| Compound | Symmetry | System | Method | Remark | Result |
|---|---|---|---|---|---|
| tetragonal molybdenum disilicide (MoSi$_2$) | I4/mmm, #139 | freestanding 0.63-nm-diameter nanowire oriented along the [001] direction, 18 atoms per repeat, as Mo6Si12, 300 K, current along the wire | r²SCAN | not checked against measurements; another spin state competes | conductance in the ballistic limit 4.78 G₀; specific ballistic conductance G$_b$/A 1.20 ×10¹⁵ S/m²; area-normalized ballistic conductance relative to bulk 10.0; electrical conductivity normalized to the bulk value for the same constant relaxation time 7.26 |
| amorphous multicomponent oxide with In, Ga and Zn cations in a mole ratio of 1:3:2 | - | O atom (bonded to 1 In, 1 Ga and 2 Zn; 3.19 Å from the defect) at interstitial H (charge +1; as a hydroxyl; nearest metals Zn at 2.4 Å, In at 2.5 Å, In at 2.8 Å, Ga at 2.9 Å and Zn at 2.9 Å) | LAK on r2SCAN geometries | such values missed their lab check; a learned potential made the glass; the sign means little, as η is near 1 | ¹⁷O quadrupolar coupling constant C_Q -1.87 MHz |
| Si(100)-(2×1), with one OH and one H on each dimer, and every OH on the same side of the row | - | Mo(CO)6 adsorbed, 1.18 nm² cell | rev-vdW-DF2//r2SCAN+rVV10 | not checked against measurements | E$_{ads}$ of the molecule (negative = bound) -0.41 eV |
| bare Ru(0001) slab | - | (cyclopentadienyl)tris(dimethylamido)hafnium adsorbed on a full inhibitor layer of 1-hexyne (bound by BuCCH → C6H9* + ½ H2; 6.3 per nm²), less one molecule per cell,, 1.57 nm² cell | r2SCAN+rVV10 | not checked against measurements | E$_{ads}$ of the molecule (negative = bound) -0.59 eV |
| gas-phase dissociative electron attachment e⁻ + ZnH(SiMe3) → ZnH + SiMe3⁻ | - | - | ωB97M-V//ωB97X-D3(BJ) | not checked against measurements | thermochemical threshold at 0 K 2.01 eV |
| amorphous SiO$_2$ after drying, with exposed, strained Si and a free OH coverage of 1.4 per nm² | - | reaction Mo(CO)6 → Mo(CO)5* + CO, 1.45 nm² cell, gas at 10 Pa | transition-state theory on optB88-vdW//r2SCAN+rVV10 | r2SCAN+rVV10 missed its lab check on sticking probabilities; one patch of a glass that a learned potential made; the slab has a lower form | log10 of the net turnover frequency in s⁻¹ at 150 °C, neglecting competing reactions -5.7; log10 of the net turnover frequency in s⁻¹ at 250 °C, neglecting competing reactions -4.6; log10 of the net turnover frequency in s⁻¹ at 350 °C, neglecting competing reactions -3.8; log10 of the net turnover frequency in s⁻¹ at 450 °C, neglecting competing reactions -3.2 |
| cubic rhodium metal (Rh) | Fm$\bar{3}$m, #225 | N interstitial, 108-site supercell | r²SCAN | not checked against measurements | energy gain over off-centre nitrogen on a vacant rhodium site, with any replaced atom transferred to the bulk 0.92 eV |
| gaseous AlMe3(OH2)⁺ | - | doublet, cation of: aquatrimethylaluminium | ωB97X-D3(BJ) | - | zero-point vibrational energy 3.546 eV |